Calculated properties

Crystal  System  Theory  Remark  Bi 4f XPS chemical shift vs. Bi on the Si site (q = +1) [eV]
Si-I  substitutional Bi neighboring substitutional S, charge +1, atom: Bi with 3 Si at 2.63 Å and 1 S at 3.16 Å, part of the defect  HSE06 ΔSCF on r2SCAN geometries  such values missed their lab check, which had only other elements; one k-point can split like atoms by about 0.3 eV; the frozen core may make Bi's shifts too large  -0.77